DFT results

C replacing Si near the interface between nitrided SiO2 and the 4H-SiC(11-20) substrate, 3.7 Å into the 4H-SiC from interface 1, at a site bonded to 4 C; HISS (remark: one site in one model; one charge is only metastable; the same calculation in HSE06 missed its lab check); E(-1/-2) − E_V in terms of the 4H-SiC valence band edge 3.89 eV